Simulation summary

When ordered GeS0.5Te0.5 (No. 160) ((0001) in-plane biaxial strain of -0.75%) is calculated with optB86b-vdW, the computed bandgap is 0.56 eV. When WPd (No. 129) is calculated with DFT-PBEsol, the computed bandgap is 0.00 eV. We ran DFT-PBEsol on RuPdNi2B2 (No. 42) and found that its volume is 10.0 Å^3/atom. We ran mTASK on MnB2 (manganese diboride) (No. 191) (under uniaxial strain of -1.2% in the [0001] direction) and found that its density of states N(E) averaged over approximately E_F ± 0.4 eV is 0.086 states/eV per atom and its largest single-site spin moment (m_max) is 3.209 Bohr magnetons. As measured, unstrained MnB2 (P6/mmm) has an ordered moment of 2.6 μB (for Mn, 77 K). When Ga4NP2As (Cm) is calculated with GFN1-xTB (tight binding), the volume is 20.2 Å^3/atom. When NaSmSe2 (R-3m) is calculated with DFT-PBEsol, the E_form is -1.54 eV/atom. When ZnGd3O (No. 166) is calculated with DFT-HSE06, the total magnetic moment per atom is 0.00 μ_B/atom. We ran LDA+U on Ba2Pb4TiO8 (I4/mmm) and found that its volume is 17.6 Å^3/atom.